Relaxed structures from a DFT study of interstitial O at the perfect basal screw dislocation in AlN (P63mc)

They can include metastable forms and reference structures, such as a clean host or a free molecule. Learned potentials proposed many of the starting structures, and made any amorphous part.

The defect in the dipole's cell (Al288N288O, charge -2), relaxed in r2SCAN:
577
Lattice="16.2484 -14.9327 1.5532 16.1962 14.9327 -1.5536 0 0 12.4276" pbc="T T T"
N 22.754 7.201 -0.653
Al 22.761 5.303 -0.553
Al 10.121 7.764 -0.597
Al 20.939 7.751 -0.477
N 20.944 9.661 -0.455
Al 11.93 5.284 -0.391
N 11.916 7.18 -0.44
N 17.324 7.174 -0.372
Al 15.533 7.762 -0.363
N 15.531 9.661 -0.36
Al 11.924 10.242 -0.448
Al 17.327 10.243 -0.361
N 15.536 4.692 -0.299
N 20.984 4.8 -0.31
Al 17.343 5.26 -0.327
N 17.322 12.142 -0.288
Al 15.528 12.728 -0.262
N 11.912 2.192 -0.169
N 17.345 2.182 -0.183
Al 15.558 2.784 -0.178
Al 20.993 2.89 -0.126
N 15.539 -0.298 0.119
Al 11.964 0.289 0.147
Al 17.343 0.277 0.088
N 20.941 -0.285 0.171
Al 22.682 0.346 0.23
N 3.773 2.186 0.185
Al 29.068 2.787 0.185
N 17.341 -2.827 0.317
Al 15.568 -2.192 0.262
N 10.201 -0.309 0.346
N 25.444 2.192 0.344
N 11.969 -2.797 0.353
Al 20.945 -2.168 0.379
Al 10.185 -2.193 0.498
Al 7.437 2.782 0.52
N 10.173 -5.268 0.623
Al 22.749 -4.666 0.633
N 22.744 -2.772 0.609
N 7.432 4.677 0.585
Al 25.468 5.277 0.612
N 26.376 -5.273 0.937
Al 6.539 -4.681 0.932
N 9.205 7.17 0.94
Al 23.658 7.774 0.878
N 6.525 -2.778 0.96
N 23.696 4.7 0.99
Al 9.216 5.272 0.95
Al 26.391 -2.194 1.061
Al 23.711 2.794 1.07
N 20.017 7.216 1.106
Al 12.831 7.763 1.119
N 12.832 9.657 1.111
Al 20.027 10.24 1.113
N 28.181 -2.801 1.202
Al 4.732 -2.213 1.172
N 26.427 -0.312 1.218
N 9.169 2.183 1.231
N 12.84 4.691 1.184
Al 14.64 5.275 1.239
Al 20.025 5.324 1.198
N 14.623 7.177 1.188
Al 18.22 7.768 1.171
N 18.227 9.668 1.187
Al 14.627 10.244 1.192
Al 6.481 0.314 1.301
N 18.237 4.704 1.251
N 14.627 12.141 1.276
Al 18.226 12.726 1.273
N 4.72 -0.314 1.373
N 31.779 -0.306 1.44
Al 28.181 0.285 1.405
N 14.63 2.204 1.411
N 20.017 2.222 1.396
Al 12.844 2.794 1.359
Al 18.233 2.793 1.355
Al 1.12 0.287 1.462
Al 14.65 0.302 1.64
N 14.659 -12.747 1.674
Al 18.242 -12.149 1.701
N 12.867 -0.299 1.722
N 18.248 -0.294 1.681
Al 20.032 0.322 1.667
N 28.17 2.186 1.729
N 18.258 -10.253 1.844
N 14.658 -2.792 1.834
Al 18.253 -2.188 1.837
Al 4.681 2.795 1.78
N 12.883 -10.25 1.919
Al 14.672 -9.66 1.856
Al 20.048 -9.651 1.934
N 14.664 -7.767 1.921
Al 18.258 -7.172 1.939
N 18.262 -5.286 1.932
Al 14.667 -4.683 1.918
N 20.047 -2.782 1.947
Al 12.874 -2.194 1.879
Al 9.222 0.269 1.891
N 6.433 2.166 1.938
Al 26.398 2.799 1.9
N 20.05 -7.764 2.027
Al 12.873 -7.168 1.989
N 12.872 -5.278 2
Al 20.053 -4.673 2.002
N 23.732 -0.284 1.976
N 9.242 -2.777 2.097
N 26.401 4.688 2.118
Al 6.5 5.268 2.126
N 9.258 -7.753 2.174
Al 23.66 -7.167 2.241
N 23.669 -5.268 2.213
Al 9.258 -4.677 2.192
Al 23.666 -2.175 2.173
N 7.465 -5.256 2.463
Al 25.459 -4.675 2.474
Al 7.459 -2.195 2.5
N 10.147 4.683 2.547
Al 22.735 5.28 2.539
N 22.734 7.186 2.452
Al 10.122 7.766 2.508
N 25.454 -2.779 2.569
Al 20.937 7.778 2.633
N 3.821 -2.791 2.726
N 7.501 -0.3 2.709
N 22.671 2.198 2.736
N 20.94 4.726 2.742
Al 11.936 5.283 2.71
N 11.918 7.18 2.664
N 17.32 7.184 2.733
Al 15.527 7.762 2.74
N 15.529 9.661 2.744
N 20.945 9.676 2.653
Al 11.923 10.243 2.657
Al 17.324 10.248 2.748
Al 29.081 -2.202 2.784
Al 25.438 0.279 2.775
Al 10.149 2.797 2.768
N 15.531 4.697 2.812
Al 17.329 5.281 2.794
N 17.321 12.146 2.82
Al 15.528 12.731 2.844
N 29.093 -0.307 2.944
N 11.921 2.195 2.928
Al 15.532 2.795 2.95
Al 20.907 2.819 2.898
N 2.026 -0.307 2.989
Al 3.808 0.296 2.975
Al 30.872 0.286 3.013
N 17.317 2.214 2.95
N 17.345 -12.748 3.23
Al 15.558 -12.152 3.244
N 15.55 -0.291 3.213
Al 17.342 0.314 3.182
N 20.939 -0.287 3.304
Al 11.954 0.293 3.255
N 3.774 2.186 3.291
Al 29.069 2.787 3.296
N 15.569 -10.257 3.393
Al 17.358 -9.659 3.405
N 17.35 -2.79 3.399
Al 15.563 -2.189 3.369
Al 22.693 0.34 3.368
N 25.411 2.199 3.433
N 20.955 -10.242 3.485
Al 11.984 -9.651 3.501
N 17.356 -7.77 3.481
Al 15.565 -7.171 3.473
N 15.565 -5.28 3.473
Al 17.36 -4.678 3.471
N 11.964 -2.798 3.46
Al 20.944 -2.179 3.505
N 10.195 -0.308 3.452
N 11.967 -7.756 3.551
Al 20.955 -7.163 3.596
N 20.96 -5.269 3.578
Al 11.969 -4.688 3.56
Al 10.182 -2.193 3.606
Al 7.439 2.783 3.624
Al 10.171 -7.167 3.71
N 10.172 -5.269 3.731
Al 22.749 -4.662 3.741
N 22.74 -2.768 3.716
N 7.433 4.678 3.688
Al 25.457 5.275 3.712
N 22.748 -7.767 3.769
N 26.375 -5.27 4.043
Al 6.542 -4.672 4.039
N 9.205 7.172 4.045
Al 23.652 7.768 3.981
N 6.526 -2.773 4.067
N 23.676 4.703 4.083
Al 9.216 5.274 4.053
Al 26.384 -2.188 4.169
Al 23.666 2.803 4.158
N 20.021 7.205 4.197
Al 12.827 7.766 4.224
N 12.831 9.659 4.216
Al 20.027 10.247 4.223
N 28.175 -2.797 4.309
Al 4.733 -2.21 4.279
N 26.41 -0.304 4.328
N 9.171 2.183 4.332
N 12.834 4.694 4.29
Al 14.631 5.282 4.349
Al 20.022 5.308 4.283
N 14.62 7.182 4.292
Al 18.223 7.771 4.278
N 18.229 9.669 4.292
Al 14.626 10.247 4.298
Al 6.482 0.315 4.408
N 18.228 4.713 4.358
N 14.628 12.142 4.38
Al 18.225 12.727 4.382
N 4.721 -0.311 4.481
N 31.781 -0.304 4.546
Al 28.171 0.287 4.513
N 14.614 2.206 4.519
N 19.995 2.22 4.465
Al 12.832 2.797 4.468
Al 18.214 2.806 4.491
Al 1.121 0.288 4.569
N 18.236 -0.29 4.743
Al 14.64 0.304 4.742
N 14.659 -12.747 4.782
Al 18.243 -12.148 4.807
N 12.86 -0.299 4.821
Al 20.017 0.327 4.818
N 28.154 2.189 4.832
N 14.655 -2.793 4.935
Al 18.245 -2.184 4.949
Al 4.681 2.795 4.887
N 12.884 -10.251 5.028
N 18.259 -10.252 4.951
Al 14.672 -9.66 4.963
Al 20.049 -9.651 5.039
N 14.664 -7.768 5.024
Al 18.258 -7.173 5.041
N 18.263 -5.289 5.026
Al 14.666 -4.683 5.025
Al 12.872 -2.194 4.984
Al 9.225 0.27 5.001
N 6.435 2.167 5.044
Al 26.375 2.796 5.003
N 20.05 -7.764 5.13
Al 12.873 -7.169 5.097
N 12.871 -5.279 5.106
Al 20.05 -4.667 5.116
N 20.041 -2.774 5.064
N 23.707 -0.281 5.087
N 9.243 -2.778 5.206
N 26.387 4.686 5.221
Al 6.501 5.265 5.232
N 9.252 -7.755 5.277
Al 23.659 -7.164 5.348
N 23.666 -5.264 5.32
Al 9.257 -4.678 5.3
Al 23.655 -2.172 5.289
N 7.464 -5.26 5.567
Al 25.457 -4.672 5.581
Al 7.46 -2.194 5.609
Al 22.736 5.288 5.643
N 22.738 7.19 5.558
Al 10.12 7.767 5.614
N 25.448 -2.774 5.677
N 10.141 4.684 5.652
Al 20.935 7.764 5.739
N 3.821 -2.788 5.834
N 7.502 -0.299 5.817
N 22.671 2.206 5.815
N 20.945 4.75 5.818
Al 11.928 5.288 5.815
N 11.915 7.184 5.768
N 17.317 7.194 5.835
Al 15.524 7.77 5.845
N 15.528 9.666 5.849
N 20.942 9.668 5.758
Al 11.924 10.245 5.763
Al 29.082 -2.2 5.889
Al 25.42 0.277 5.899
Al 10.14 2.798 5.872
N 15.522 4.703 5.918
Al 17.321 5.293 5.905
Al 17.326 10.244 5.858
N 17.322 12.143 5.927
N 29.097 -0.305 6.045
N 11.907 2.192 6.029
N 17.299 2.207 6.048
Al 20.911 2.85 5.959
Al 15.529 12.729 5.952
N 2.026 -0.306 6.096
Al 3.808 0.296 6.083
Al 30.874 0.287 6.117
Al 15.519 2.798 6.065
N 17.345 -12.747 6.337
N 15.522 -0.293 6.301
Al 17.314 0.297 6.261
Al 15.558 -12.152 6.352
N 20.903 -0.259 6.442
Al 11.963 0.291 6.367
N 3.775 2.186 6.398
Al 29.062 2.788 6.399
N 15.569 -10.257 6.501
Al 17.359 -9.66 6.512
N 17.327 -2.842 6.475
Al 15.562 -2.19 6.473
Al 22.662 0.349 6.485
N 25.405 2.195 6.547
N 20.955 -10.243 6.591
Al 11.975 -9.653 6.606
N 17.355 -7.77 6.586
Al 15.56 -7.178 6.581
N 15.553 -5.293 6.58
Al 17.35 -4.707 6.567
N 11.969 -2.797 6.57
Al 20.926 -2.151 6.638
N 10.2 -0.309 6.561
N 11.964 -7.757 6.657
Al 20.955 -7.17 6.701
N 20.96 -5.28 6.681
Al 11.971 -4.688 6.668
Al 10.185 -2.194 6.714
Al 7.437 2.782 6.733
Al 10.168 -7.168 6.816
N 10.172 -5.269 6.837
Al 22.743 -4.66 6.849
N 22.729 -2.763 6.829
N 7.433 4.677 6.796
Al 25.452 5.275 6.82
N 22.749 -7.772 6.874
N 26.376 -5.269 7.147
Al 6.54 -4.678 7.146
Al 23.652 7.768 7.089
N 6.526 -2.776 7.174
N 23.671 4.702 7.187
Al 9.217 5.272 7.162
N 9.208 7.169 7.152
Al 26.391 -2.188 7.274
Al 23.654 2.801 7.257
N 20.024 7.192 7.304
Al 12.823 7.77 7.331
N 12.828 9.662 7.323
Al 20.026 10.236 7.331
N 28.181 -2.798 7.413
Al 4.733 -2.212 7.389
N 26.433 -0.305 7.427
N 9.17 2.184 7.442
N 12.82 4.699 7.392
Al 14.615 5.301 7.45
Al 20.022 5.281 7.39
N 14.614 7.196 7.394
Al 18.224 7.753 7.391
N 18.228 9.659 7.401
Al 14.626 10.242 7.407
Al 6.483 0.314 7.517
N 20.02 2.32 7.499
N 18.218 4.733 7.451
N 14.629 12.139 7.489
Al 18.226 12.723 7.49
N 4.721 -0.313 7.588
Al 28.183 0.288 7.617
N 14.573 2.211 7.613
Al 12.809 2.801 7.567
Al 18.197 2.816 7.596
N 18.155 -0.412 7.731
N 31.78 -0.305 7.652
Al 1.121 0.287 7.676
N 14.655 -12.746 7.888
Al 18.243 -12.149 7.914
N 12.875 -0.298 7.935
Al 14.669 0.31 7.863
N 28.154 2.19 7.94
N 14.666 -2.789 8.049
Al 18.229 -2.227 8.025
Al 19.912 0.377 8.003
Al 4.681 2.794 7.995
N 12.879 -10.252 8.133
N 18.258 -10.253 8.058
Al 14.669 -9.663 8.07
Al 20.049 -9.654 8.145
N 14.662 -7.772 8.133
Al 18.256 -7.178 8.149
N 18.255 -5.295 8.135
Al 14.669 -4.681 8.134
Al 12.882 -2.191 8.094
Al 9.226 0.269 8.108
Al 26.373 2.798 8.111
N 20.05 -7.767 8.236
Al 12.872 -7.169 8.203
N 12.873 -5.279 8.214
Al 20.048 -4.686 8.219
N 20.034 -2.809 8.17
N 23.761 -0.287 8.168
N 6.434 2.166 8.152
N 9.243 -2.778 8.313
N 26.386 4.687 8.327
Al 6.502 5.263 8.34
N 9.252 -7.755 8.385
N 23.672 -5.275 8.42
Al 9.257 -4.679 8.406
Al 23.667 -2.179 8.394
Al 23.662 -7.172 8.452
N 7.464 -5.26 8.674
Al 25.46 -4.674 8.686
Al 7.46 -2.196 8.716
N 22.742 7.187 8.667
Al 10.121 7.764 8.723
N 25.462 -2.779 8.781
N 10.142 4.683 8.762
Al 22.733 5.282 8.755
Al 20.934 7.748 8.848
N 3.821 -2.794 8.941
N 7.503 -0.301 8.925
N 22.673 2.188 8.925
N 20.951 4.743 8.939
Al 11.931 5.286 8.928
N 11.917 7.183 8.879
N 17.317 7.176 8.949
N 20.942 9.658 8.866
Al 11.923 10.244 8.871
Al 29.084 -2.202 8.996
Al 25.45 0.278 8.991
Al 10.142 2.797 8.985
N 15.478 4.754 9.022
Al 17.314 5.254 9.017
Al 15.527 7.754 8.957
N 15.528 9.657 8.958
Al 17.326 10.236 8.965
N 17.323 12.138 9.034
N 11.91 2.196 9.147
N 17.154 2.35 9.105
Al 20.894 2.823 9.094
Al 15.53 12.726 9.059
N 2.026 -0.308 9.204
N 29.1 -0.306 9.153
Al 3.808 0.295 9.191
Al 30.875 0.286 9.225
Al 15.438 2.854 9.153
N 17.345 -12.748 9.444
N 15.581 -0.279 9.423
Al 17.445 0.344 9.363
O 19.067 1.057 9.428
Al 15.557 -12.153 9.458
N 21.058 -0.386 9.518
Al 11.966 0.292 9.471
N 3.774 2.186 9.506
Al 29.064 2.788 9.505
N 15.568 -10.258 9.607
Al 17.358 -9.661 9.619
N 17.35 -2.825 9.609
Al 15.587 -2.169 9.581
Al 22.721 0.321 9.568
N 20.955 -10.243 9.7
Al 11.974 -9.653 9.713
N 17.355 -7.772 9.695
Al 15.562 -7.177 9.687
N 15.559 -5.292 9.686
Al 17.356 -4.696 9.681
N 11.97 -2.798 9.675
Al 20.966 -2.214 9.73
N 10.202 -0.308 9.667
N 25.412 2.194 9.658
N 11.964 -7.757 9.764
Al 20.957 -7.177 9.808
N 20.965 -5.291 9.787
Al 11.971 -4.688 9.774
Al 10.187 -2.194 9.82
Al 7.437 2.781 9.841
Al 10.168 -7.168 9.923
N 10.173 -5.27 9.944
N 22.768 -2.808 9.936
N 7.432 4.675 9.905
Al 25.454 5.274 9.929
N 22.752 -7.774 9.982
Al 22.758 -4.685 9.956
Al 23.656 7.773 10.193
N 26.376 -5.273 10.256
Al 6.538 -4.68 10.252
N 6.525 -2.778 10.281
N 23.673 4.701 10.301
Al 9.217 5.27 10.271
N 9.208 7.167 10.261
Al 26.392 -2.192 10.381
Al 23.652 2.798 10.366
N 20.03 7.176 10.419
Al 12.825 7.769 10.442
N 12.829 9.66 10.432
Al 20.027 10.234 10.436
N 28.182 -2.799 10.521
Al 4.732 -2.214 10.494
N 26.432 -0.308 10.536
N 12.825 4.695 10.51
Al 20.04 5.247 10.52
N 14.615 7.194 10.519
Al 18.232 7.744 10.492
N 18.231 9.654 10.508
Al 14.627 10.239 10.513
Al 6.482 0.313 10.624
N 9.169 2.182 10.552
Al 18.3 2.717 10.584
N 18.239 4.695 10.562
Al 14.62 5.298 10.575
N 14.629 12.138 10.596
Al 18.226 12.724 10.595
N 4.72 -0.314 10.695
Al 28.183 0.287 10.724
N 14.592 2.209 10.744
Al 12.821 2.797 10.692
N 31.781 -0.307 10.76
Al 1.121 0.287 10.783
N 20.166 2.447 10.813
Al 19.956 0.401 10.854
N 14.657 -12.747 10.994
Al 18.242 -12.149 11.021
N 12.878 -0.298 11.039
Al 14.674 0.304 10.95
N 28.161 2.189 11.046
N 18.198 -0.418 11.085
Al 4.68 2.794 11.102
N 12.88 -10.251 11.239
N 18.258 -10.253 11.165
Al 14.67 -9.662 11.176
N 14.663 -7.77 11.24
N 18.256 -5.292 11.249
Al 14.67 -4.682 11.236
N 14.668 -2.791 11.15
Al 12.883 -2.192 11.197
Al 18.252 -2.235 11.176
Al 9.225 0.268 11.213
Al 26.382 2.798 11.218
Al 20.048 -9.653 11.254
N 20.05 -7.766 11.346
Al 12.872 -7.169 11.309
Al 18.255 -7.176 11.258
N 12.874 -5.278 11.32
Al 20.056 -4.697 11.327
N 20.053 -2.827 11.276
N 23.752 -0.289 11.292
N 6.433 2.165 11.26
N 9.244 -2.777 11.418
N 26.391 4.689 11.435
Al 6.501 5.263 11.448
N 9.255 -7.755 11.492
N 23.673 -5.28 11.538
Al 9.258 -4.677 11.512
Al 23.672 -2.183 11.495
Al 23.662 -7.175 11.564
N 7.465 -5.257 11.78
Al 25.461 -4.678 11.795
Al 7.459 -2.198 11.822
N 25.462 -2.783 11.89
N 10.143 4.681 11.872
N 3.821 -2.796 12.047
N 7.502 -0.302 12.031
Al 29.084 -2.204 12.104
Al 25.446 0.278 12.101
N 22.723 2.202 12.081
Al 10.143 2.795 12.094
N 2.026 -0.308 12.31
N 29.098 -0.308 12.262
Al 3.807 0.295 12.297
Al 30.875 0.286 12.332
N 17.345 -12.748 12.551
Al 15.558 -12.152 12.564
N 15.569 -10.256 12.714
Al 17.358 -9.659 12.727
N 20.954 -10.243 12.807
Al 11.978 -9.652 12.82
N 17.356 -7.769 12.804
Al 15.562 -7.175 12.794
N 15.558 -5.289 12.794
Al 17.355 -4.698 12.798
N 11.966 -7.756 12.871
Al 20.957 -7.174 12.919
N 20.965 -5.286 12.902
Al 11.971 -4.687 12.879
Al 10.17 -7.167 13.03
N 22.75 -7.775 13.091
